{"compound": "zinc-blende boron arsenide", "system": "substitutional Se on the As site (Se_As), defect charge of +1", "method": "HSE06", "Se–B interatomic distance (4 closest B neighbours) [Å]": 2.10, "Se–B bond-stretching stiffness for each of the 4 B atoms closest to Se [eV/Å²]": 5.3}